First-principles data

With optB88-vdW//rev-vdW-DF2, we obtain for NbCl5 adsorbed on Si-terminated NbSi2(10-12) precovered with 13.7 Si per nm² (1.53 nm² cell) (remark: the same calculation in rev-vdW-DF2 missed its lab check on clean surfaces; a ligand has nearly left the adsorbed molecule; the layer has a lower arrangement that the search missed) an E_ads (negative if bound) of -1.67 eV.